First-principles data

Task: estimate the r²SCAN-D4//rev-vdW-DF2 result for solid In(C8H13O3)3 (C8H13O3 has SMILES CC([O-])=CC(=O)OC(C)(C)C) (molecular solid, P21/c, 4 f.u. per primitive cell, assumed isostructural with the iron analogue) (remark: the same calculation in rev-vdW-DF2 missed its lab check on differences between like compounds).
Answer: electronic energy change on sublimation (no vibrational terms) 143.8 kJ/mol, subl. enthalpy (298 K, ΔE_static − 2RT approximation) 138.9 kJ/mol and D4 term of the sublimation energy excluding zero-point and thermal effects 102.6 kJ/mol

Q: What does ωB97X-D3(BJ) give for the transition state of the gas-phase ligand exchange MoO2I2 + Al(N(CH3)2)3 → MoO2(N(CH3)2)I + Al(N(CH3)2)2I (spin multiplicity 1, reaction step 1/2)?
A: The imaginary-mode wavenumber (magnitude) is 57 cm^-1 and the total Hirshfeld charge of the reactant 1 fragment is -0.14 e.

Task: estimate the RPBE//rev-vdW-DF2 result for CH₃ on Ir(111) precovered with C5HF6O2 (hfac) at 1.9 per nm² (1.61 nm² cell, hfac: hexafluoroacetylacetonate) (remark: the same calculation in rev-vdW-DF2 missed its lab check on clean surfaces; the clean surface's cell may differ in width).
Answer: change in adsorption energy relative to the clean surface (positive = weaker binding) 0.39 eV

Q: What does ωB97M-V/SMD//B3LYP-D4 give for F⁻-induced scission of the Si-Br bond of the halogen-etched Si model cluster Si(SiH₃)₃-Br in water (extra explicit waters: 2, etchant: 1 M, mechanism: associative) (remark: this method missed its lab check; no saddle was found, so a constrained structure stands in for it)?
A: The Gibbs energy at 25 °C of the second transition state, where the silicon–bromine bond breaks, referenced to infinitely separated reactants is -51.6 kJ/mol.